Simulation summary

## w-aluminum nitride, substitutional Ge on the Al site next to substitutional S on the N site, charge -1, spin 1/2, about Cs symmetry, nucleus: Al with 4 N at 1.86 to 1.91 Å, 3.18 Å from the atom with the most spin, mean of 2 alike
r2SCAN on HSE06 geometries results
quadrupole coupling constant CQ(²⁷Al): -3.24 MHz
Voronoi spin population of the atom: 0.006 electrons

## amorphous Ga-Zn oxide (Ga:Zn = 1:5), Ga atom (bonded to 4 O; to 5 O without the defect; 3.08 Å from the defect) at an O vacancy holding one H (charge -1; as H on metal; the missing O was bonded to 1 Ga and 3 Zn; nearest metals Ga at 1.6 Å, Zn at 1.8 Å, Zn at 2.1 Å, Zn at 2.7 Å and Ga at 3.2 Å)
HSE06 on r2SCAN geometries results
remark: such values missed their lab check; a learned potential made the glass; metals trap two of the electrons, and in HSE06 such forms are almost never as stable as charge +1
⁷¹Ga QCC (C_Q): -17.7 MHz

## clean Mo(110) single-crystal surface, ordered monolayer of the phosphonic acid C11H26NO3P (R-PO(OH)2 → RPO3H* + ½ H2, R = 11-aminoundecyl), 4.09 molecules per nm², 2 per cell
r2SCAN+rVV10 on rev-vdW-DF2 geometries results
remark: this kind of calculation missed its lab check; such changes were mostly too negative
work function change upon coating: -3.02 eV

## interstitial H near the Al2O3–InP(001) interface (In-terminated InP), 6.1 Å into the InP from interface 2, the lower cation-terminated (001) face of InP against Al2O3, bonded to 1 P at charge +1, bonded to 1 In at charge -1
HSE06 results
remark: one site in one model
net magnetic moment (spin only) in charge state 0: 1 Bohr magnetons
shortest interatomic distance from the H atom to a bonded neighbour, P, charge state 0: 1.442 Å
q_IAO(H), charge state 0: 0.00 e
largest atomic Hirshfeld spin population, on In, charge state 0: 0.32 Bohr magnetons

## cubic zinc sulfide, substitutional Cr on the Zn site
r2SCAN with HSE06 band edges results
remark: a charge may not be stable; this method missed its lab check
most positive thermodynamically stable charge state: 2 e

## IrAl (Pm-3m), substitutional Zr on the Al site
PBEsol on r2SCAN geometries results
remark: not checked against measurements; a structure wasn't relaxed in its final electronic state
solution energy of Zr relative to bulk Zr and bulk Al: 0.92 eV

## GeS2 with an amorphous structure, one Ne atom, at one cell's lowest site, centred 3.36 Å from the nearest atom of the undisturbed glass, closest contact Ne to Ge 3.40 Å
r2SCAN+rVV10 results
remark: not checked against measurements; a learned potential made the glass
incorporation energy E_inc (free-gas reference, negative means bound): -0.13 eV
ΔZPE of dissolution: 0.01 eV

## F-43m BAs containing 5.7×10²⁰ cm⁻³ of Si_As defects (1.56% of As sites), periodic array of neutral dopants, at the undoped r2SCAN lattice, no spin-orbit coupling
r²SCAN results
remark: the same calculation in HSE06 missed its lab check
hole effective mass from the plasma frequency: 0.334 m_0
unscreened plasma frequency: 1.54 eV

## near-interfacial V_O defect with one N atom added, a-La2O3 on a-SiO2, 1.8 Å into the amorphous La2O3 from interface 1
HSE06 results
remark: one site in one model; the defect moves or rebonds away from this site; a lower structure may be missing; includes a wider rearrangement of the stack; not checked against measurements
reaction energy of passivation with N2 as the atomic reservoir, EF at midgap of amorphous La2O3 (negative if exothermic): 2.35 eV
energy change on passivation from NH3, evolving 3/2 H2, with the Fermi level at midgap of amorphous La2O3 (exothermic < 0): 3.46 eV

## zinc-blende CdS (F-43m), Re on Cd's site
DD-RSH-CAM results
zero-phonon line for electron capture in charge state +2: 1.39 eV
relaxation energy for electron capture in charge state +2: 0.35 eV
⟨ħω⟩ (e⁻ capture, initial q = +2): 33 meV
Huang–Rhys factor (lower bound) for electron capture in the +2 charge state: 10.5
classical barrier for electron capture by multiphonon emission at a center of charge +2: 0.78 eV
peak photon energy emitted if electron capture by the +2 charge state is radiative: 1.04 eV

## zinc-blende GaP (F-43m), Ta on Ga's site, net spin 1 μB at charge +1 and 2 μB at charge 0
HSE06 results
remark: from an extrapolated curve; such barriers missed their lab check, and real ones can be far lower
classical activation energy for hole capture at charge 0, from the CC diagram: 1.23 eV

## amorphous In-Zn oxide (In:Zn = 2:1), O atom (bonded to 3 In; to 3 In and 1 Zn without the defect; 2.40 Å from the defect) at an O vacancy (charge +2; the missing O was bonded to 4 In; nearest metals In at 2.3 Å, In at 2.4 Å, In at 2.5 Å, In at 2.8 Å and Zn at 3.4 Å)
LAK on r2SCAN geometries results
remark: such values missed their lab check; a learned potential made the glass
electric quadrupole coupling constant C_Q of the O-17 nucleus: 4.39 MHz

## excess Rh atom in non-crystalline CaMgSi2O6, charge +1, mean over cells
DD-PBE0 on r2SCAN geometries results
remark: not checked against measurements; a learned potential made the glass; a lower path may be missing
Em for migration 10 Å away from the lowest-energy site: 2.08 eV

## excess La atom in non-crystalline Al3O3N, charge +3, Fermi level at mid-gap, mean over cells' lowest sites
r²SCAN results
remark: not checked against measurements; a learned potential made the glass
solution energy with bulk lanthanum as the reference state: -1.94 eV
formation energy with μ_La set to the energy of an isolated La atom: -5.87 eV

## gaseous Mg(thd), name: (2,2,6,6-tetramethyl-3,5-heptanedionato)magnesium
binary-encounter-Bethe (BEB) theory on G0W0 levels//ωB97X-D3(BJ) results
remark: not checked against measurements
Maxwellian electron-impact ionization rate coefficient at Te = 2 eV: 2e-15 m³/s
Maxwellian electron-impact ionization rate coefficient at Te = 3 eV: 1.1e-14 m³/s
Maxwellian electron-impact ionization rate coefficient at Te = 5 eV: 5.6e-14 m³/s
Maxwellian electron-impact ionization rate coefficient at Te = 10 eV: 2.6e-13 m³/s

## F-43m GaAs with [Hf_Ga] = 1.4×10²¹ cm⁻³ (6.25% of Ga sites), periodic array of neutral dopants, at the undoped r2SCAN lattice, no spin-orbit coupling
r²SCAN results
remark: not checked against measurements
second-lowest majority-spin Hf d conduction-band level, mean energy above the VBM: 2.25 eV
lower band edge of the next-to-lowest majority-spin Hf d level inside the conduction band, above EV: 1.92 eV
top of the second-lowest majority-spin Hf d-derived conduction-band level, measured from the valence band maximum: 2.53 eV
occupation of the second-lowest resonant Hf d level in the conduction band, spin-majority channel: 0.0 %
Hf-projected weight of the second-lowest majority-spin Hf d level within the conduction band: 33 %